Simulation summary

clean (0001) surface of ruthenium, band of the symmetric Ru-N stretch of NH2 bonded to two Ru (2 modes per cell) at the reacting site after the step N2H4 → NH2* + NH2* (N2H4 dissociates at its N-N bond), cell area 1.0 nm² by r²SCAN+rVV10 (remark: not checked against measurements; the product may have lower forms) -> IR intensity per cell with the field normal to the surface 1.2 km/mol
F/a-HfO2 at 6.7 F atoms nm⁻², surface Hf atom (bonded to 4 O and 2 F, and to O of the adsorbate; 3.3 Å below the adsorbate-free surface's top heavy atom) beside intact adsorbed H2O2, adsorbed at an areal density of 0.84/nm² by r²SCAN ΔSCF on r²SCAN+rVV10 geometries (remark: its lab check passed, but had no case like this; one small patch, and a learned potential made the glass; the surface is metastable, as it has a lower form; a bond of the surface opens; less sure for a transition metal in a compound) -> Hf 4f7/2 binding energy shift relative to the substrate peak 0.83 eV, initial-state Hf 4f7/2 chemical shift referenced to the substrate signal 0.65 eV, ΔBE_final(Hf 4f7/2) vs. substrate peak 0.18 eV
interstitial O near the interface of SiO2 on 4H-SiC(11-20), 1.7 Å into the amorphous SiO2 from interface 1, bonded to 1 O + 1 Si at charge 0, bonded to 2 Si at charge -2 by HSE06 (remark: one site in one model; its rebonding leaves an atom further out short of a bond; its depth differs with its charge; this method missed its lab check) -> thermodynamic transition level ε(-1/-2) relative to the valence band maximum of amorphous SiO2 4.20 eV, energy from the -1/-2 transition level up to the amorphous SiO2 CBM 3.27 eV
gas-phase metathesis reaction between Ti(N(CH3)2)4 and SiH2I2 yielding Ti(N(CH3)2)3I plus SiH2IN(CH3)2 by ωB97M-V//ωB97X-D3(BJ) -> Eckart tunneling coefficient of the highest-lying transition state at 100 °C 1, Eckart tunneling coefficient of the highest-lying transition state at 200 °C 1, Eckart tunneling coefficient of the highest-lying transition state at 300 °C 1, Eckart tunneling coefficient of the highest-lying transition state at 400 °C 1
Co/Rh(2 ML)/Ir(111) (single adatom, pseudomorphic film) by RPBE (remark: the same calculation in r2SCAN+rVV10 missed its lab check on metal adatoms; the added element's arrangement is assumed) -> atomic adsorption energy with respect to the isolated atom (negative means binding) -3.392 eV
alpha-cristobalite SiO2 (101) surface carrying 4.9 × 10¹⁴ single silanols/cm², band of the Mo-Cl stretch of Cl bonded to Mo (one mode per cell) at the reacting site after the step O-MoCl4* + AlEt3 → O-MoEtCl3* + AlEt2Cl (earlier: MoCl5 binds at O-H and loses Cl as HCl), cell area 1.6 nm² by r²SCAN+rVV10 (remark: the product may have lower forms) -> average length of the stretching bonds 2.252 angstrom, Cartesian harmonic force constant k coupling the two atoms along their bond 14.2 eV/Å²
hydroxylated α-Al2O3(0001), with 15.3 bridging OH per nm², reaction O-H* + O-W(NtBu)2(NMe2)* → (O)2W(NtBu)2* + HNMe2 (later ligand exchange; following O-H* + W(NtBu)2(NMe2)2 → O-W(NtBu)2(NMe2)* + HNMe2; the grafted W is bonded to one O and two OH of the surface), 1.37 nm² cell by rev-vdW-DF2//r²SCAN+rVV10 (remark: r2SCAN+rVV10 missed its lab check on barriers) -> energy barrier 0.05 eV, transition-state energy relative to the adsorbed products 0.14 eV
Ge dangling bond back-bonded to three Ge atoms near the GeO2/Ge(001) interface, 0.9 Å into the Ge from interface 1, total charge 0, reaction: Ge• + H2O → Ge-OH + H by r²SCAN+rVV10 (remark: one path at one site in one model; the bonds that change differ from those named; the released atom ends up bonded, not free; may include a change elsewhere in the stack; not checked against measurements) -> E_TS relative to neutral DB + H2O(g) 1.22 eV, final-state energy, E_FS, with the bare neutral dangling bond and H2O in the gas phase as the energy zero 0.84 eV
bare (001) surface of C54-TiSi2, C atom (in C5H5; bonded to H and 2 C, and to Ti of the surface; one of 5 alike) of reacted TiCp(NMe2)3 (split into C6H18N3Ti (on Si and Ti) and C5H5 (on Ti)), adsorbed at an areal density of 0.64/nm² by r²SCAN on r²SCAN+rVV10 geometries (remark: the thin slab distorts; the surface is metastable, as it has a lower form; other products may be lower) -> ground-state QTAIM charge of C -0.21 e, QTAIM charge of C in the presence of the core hole, including the hole's charge -1.28 e, Bader electrons gained by the adsorbate upon core-hole creation (overestimates the charge transfer) 0.68, range (max − min) of C 1s shifts over like atoms in the initial-state approximation 0.28 eV
bixbyite-structure Y2O3(111) slab, originally clean, partially S-exchanged (4.6 O per nm² replaced), 1.94 nm² surface cell by RPBE//r²SCAN+rVV10 (remark: a rebuilt layer, which a real surface needn't reach) -> vacuum level shift relative to the unmodified surface, referenced to the electrostatic potential deep in the slab 1.86 eV
reaction Rh(CH3C(O)CHC(CH2)O)(cod)* → Rh(cod)* + CH3C(O)CHC(CH2)O* on Rh(100), cod: 1,5-cyclooctadiene by harmonic transition-state theory on r²SCAN+rVV10//rev-vdW-DF2 (remark: the same calculation in rev-vdW-DF2 missed its lab check on barriers; a bond is so stretched that an adsorbate may be little more than its pieces; the saddle has no imaginary mode on a rigid slab; the barrier may be too low, as DFT didn't follow the whole path) -> log10 of the rate constant of the forward reaction in s⁻¹ at 200 °C 8.3, log10 of the rate constant of the forward reaction in s⁻¹ at 300 °C 9.0, log10 of the rate constant of the forward reaction in s⁻¹ at 400 °C 9.6
a 3-atom Cu cluster on bare GaAs(110), lowest form found, unreacted with the surface by rev-vdW-DF2 (remark: the same calculation in r2SCAN+rVV10 missed its lab check; the intact adatom is only metastable) -> island binding energy per atom with respect to well-separated adatoms (> 0 if bound) 0.53 eV
cubic ScAl (space group Pm-3m), Ir replacing Al by RPBE on r²SCAN geometries (remark: not checked against measurements) -> dissolution energy of Ir with elemental bulk Ir and Al as reference states -1.16 eV
(110) face of bare tantalum, ordered monolayer of the carboxylic acid C13H10O2 (R-COOH → RCOO* + ½ H2, R = biphenyl-4-yl), packing density 3.72 molecules/nm², 2 per supercell by rev-vdW-DF2 (remark: not checked against measurements) -> work function Φ of the uncoated substrate 4.99 eV
a shorted capacitor of polar (Pca21) Hf0.5Zr0.5O2 (001) between Mo(110) electrodes, 8 cation planes thick, ordered alloy, bcc Mo strained to fit the film, single domain, polarization counted from cubic fluorite, with Ge in place of all the outermost cations at its top interface, polarized away from the top interface by r²SCAN+rVV10 (remark: not checked against measurements; an interface reacted; the film became distorted at an interface) -> zero-field surface-normal polarization of the local structure at mid-thickness (cubic fluorite taken as P = 0) 41.0 μC/cm2, D-field in the middle of the film 37.7 μC/cm2, through-thickness strain in the middle of the film relative to bulk strained to the same in-plane lattice 0.3 %
(0001) slab in vacuum with 10 cation layers cleaved from bulk wurtzite ZnO (space group P6_3mc), 2×2 cell of 36 Å², 1 O²⁻ adsorbed on the positive-polarization face and 1 O²⁻ vacancies on the negative-polarization face by r²SCAN+rVV10 (remark: not checked against measurements; the relaxation didn't fully converge) -> mean cation–O bond length for 3-coordinate O on the negatively polarized surface 1.87 angstrom, average partial charge (Bader) of O with cation coordination number 3 at the negative polar surface -1.20 e
Si-H bond scission in SiH2(NH2)-H by HF2⁻ in aqueous solution, as a model of hydrogen-rich nitride or polysilazane, 3 additional explicit H₂O, etchant at 1 mol L⁻¹, associative reaction path by r²SCAN-D4/SMD//B3LYP-D4 (remark: this method missed its lab check) -> Gibbs free energy of intermediate 3 (bond cleaved, new group on the central atom) relative to the separated reactants at 25 °C 10.9 kJ/mol, Gibbs free energy of the fourth transition state (H transfer) relative to the separated reactants at 25 °C 17.6 kJ/mol, Gibbs free energy change from the separated reactants to the product complex at 25 °C -85.4 kJ/mol
gas-phase oxidative addition Ru(Me-amd)2(CO) + CH4 → RuH(Me-amd)2(CH3)(CO), Me-amd: N,N'-dimethylacetamidinate by transition-state theory with Eckart tunneling on PBE0-D3(BJ)//ωB97X-D3(BJ) (remark: the same calculation in ωB97M-V missed its lab check on rates; one step's saddle wasn't found in DFT; may be far slower at low pressure) -> log10(k_∞/cm³ molecule⁻¹ s⁻¹) at 100 °C -29.4, log10(k_∞/cm³ molecule⁻¹ s⁻¹) at 200 °C -26.0, log10(k_∞/cm³ molecule⁻¹ s⁻¹) at 300 °C -23.7, log10(k_∞/cm³ molecule⁻¹ s⁻¹) at 400 °C -22.1
amorphous InGaZnO_x (In/Ga/Zn molar ratio 2/1/3), In atom (bonded to 6 O at 2.08 to 2.59 Å), pristine, quenched model 6 by r²SCAN with semicore states (remark: such values missed their lab check, which had only other elements; a learned potential made the glass; the sign means little, as η is near 1) -> indium-115 quadrupolar coupling C_Q 176 MHz
diamond(111), with one H on each top C atom, etch step (*C)3CH + HF(g) → (*C)2CHF + *CH (HF breaking the C-C back bond), 0.88 nm² cell by rev-vdW-DF2//r²SCAN+rVV10 (remark: r2SCAN+rVV10 missed its lab check on barriers) -> energy barrier from the adsorbed reactants to the transition state 5.37 eV, E(TS) − E(separated reactants) 5.27 eV, ΔE‡_rev 0.26 eV
gas-phase dissociative ionization e⁻ + SeMe(NEt2) → SeMe⁺ + NEt2 + 2 e⁻ by r²SCAN-D4//ωB97X-D3(BJ) (remark: not checked against measurements) -> thermodynamic threshold energy at 0 K 10.59 eV
gas-phase dissociation Si(OH)(OMe)3 → Si(OH)(OMe)2 + OCH3 by CCSD(T)//ωB97X-D3(BJ) (remark: not checked against measurements) -> dissociation energy at 0 K 5.42 eV
reaction Cu(P(CH3)3)(Cp)* → Cu(P(CH3)3)* + (Cp)* on Al-terminated θ-CuAl2(001) precovered with 6.6 CH3 per nm², surface cell area 1.83 nm² by optB88-vdW//rev-vdW-DF2 (remark: the same calculation in rev-vdW-DF2 missed its lab check on clean surfaces' barriers; the saddle has no imaginary mode on a rigid slab; the surface itself rearranges; the layer rearranges into a higher form than its reference, and a lower one may exist; it binds differently on the clean surface) -> ΔE_TS relative to the clean surface (gas-phase reference for both) 1.65 eV
diamond-cubic Ge (space group Fd-3m), C on Ge's site next to N on Ge's site, at the measured lattice, charge -2, spin 1/2, about C1 symmetry, nucleus: N with 1 C at 1.24 Å and 1 Ge at 1.86 Å, part of the defect, 4.2 Å from the atom with the most spin by HSE06 (remark: probably depends on the cell's size; the sign means little, as η is near 1) -> e²Qq/h (¹⁴N) -3.52 MHz, quadrupolar asymmetry parameter η_Q 0.94
bare AlN(10-10), ordered monolayer of the amine C6H7N (R-NH2 → RNH2*, R = phenyl) by rev-vdW-DF2 (remark: not checked against measurements; a small difference, which magnifies errors; at one density or more, protons moved, so the layer isn't quite the equation's product) -> differential reaction energy per molecule from 2.59 to 3.24 molecules/nm² (negative = favorable) -3.3 eV, differential reaction energy per molecule from 3.24 to 4.32 molecules/nm² (negative = favorable) -2.0 eV
bare Pt(111), reaction Ni(CO)4 → Ni(CO)3* + CO* (dissociative adsorption), 1.07 nm² cell by transition-state theory on rev-vdW-DF2//r²SCAN+rVV10 (remark: r2SCAN+rVV10 missed its lab check on barriers; its electronic state is in doubt) -> log₁₀ of the first-order rate constant for reaction from the adsorbed state, in s⁻¹, at 100 °C 12.0, log₁₀ of the first-order rate constant for reaction from the adsorbed state, in s⁻¹, at 300 °C 12.2, log₁₀ of the first-order rate constant for reaction from the adsorbed state, in s⁻¹, at 400 °C 12.2
hexagonal vanadium aluminum carbide (V2AlC) (space group P63/mmc), Zn_i migration by optB86b-vdW on r²SCAN geometries (remark: not checked against measurements) -> in-plane migration barrier, (001) plane 0.42 eV, upper bound on the barrier to 3D long-range migration, E_m 6.80 eV, dissolution energy of Zn at the rate-limiting saddle point (reference: bulk zinc) 3.11 eV
MgO (space group Fm-3m), Sc on Mg's site next to a vacancy of Mg, charge 0, spin 1/2, about Cs symmetry, nucleus: Mg with 6 O at 2.01 to 2.22 Å, 2.22 Å from the atom with the most spin by DD-PBE0 on HSE06 geometries (remark: HSE06, which gave the structure, may spread the hole too far; the isotropic part lacks core polarization) -> ²⁵Mg isotropic hyperfine coupling constant 5.04 MHz, anisotropic ²⁵Mg hyperfine coupling constant b (A∥ = a + 2b) -0.95 MHz
monoclinic zirconium dioxide (space group P21/c), F interstitial defect complexed with F replacing O, charge -1, spin 1/2, on the O site with 3 Zr at a mean 2.09 Å, about C1 symmetry, nucleus: Zr with 6 O at 2.03 to 2.30 Å and 1 F at 2.34 Å, 3.42 Å from the atom with the most spin by HSE06 (remark: hardly checked against measurements for such a metal; much of the isotropic part may be the PAW potential's error; the isotropic part is numerically unsure by about 3 MHz; the orbital term is left out, and may be large; the isotropic part lacks core polarization) -> ⁹¹Zr hyperfine interaction tensor eigenvalue closest to zero 4.79 MHz, ⁹¹Zr principal hyperfine coupling constant of intermediate magnitude 6.65 MHz, largest-magnitude principal value of the ⁹¹Zr hyperfine tensor 8.26 MHz
HCl-treated Si(110) (starting termination of one H per top Si, uptake of 1.6 HCl per nm²), recoil ejection of Cl from the surface, primary knock-on atom Cl in the topmost position, 1 Cl–Si bond to the slab, directed along the normal toward vacuum, 1.25 nm² cell, 0 K by HSE06 on r²SCAN geometries (remark: the same calculation in r2SCAN missed its lab check on differences between elements' cohesive energies) -> unrelaxed removal energy of neutral Cl (all atoms fixed) 4.47 eV
bulk AlN (P63mc) in which indium occupies 2.78% of the aluminum positions (impurity density 1.3×10²¹ cm⁻³), regularly spaced neutral dopants, constrained to the pristine r2SCAN cell by r2SCAN (remark: not checked against measurements) -> average linear lattice expansion if the cell were free to relax 0.408 %, lattice strain Δc/c₀ at zero stress 0.465 %, fractional change in lattice spacing normal to c if the supercell were relaxed 0.379 %, dopant lattice expansion coefficient β = (Δa/a)/N 3.06 Å^3, computed band gap change due to dopant-induced lattice strain alone -0.107 eV
IrO2 (space group P42/mnm), C trapped at a vacancy of O, C next to 3 Ir and 1 O, including the vacancy's formation, C taken from diamond, removed O referred to the pure element by r²SCAN+rVV10 on rescaled r²SCAN geometries (remark: not checked against measurements) -> E_sol (no ZPE) 3.09 eV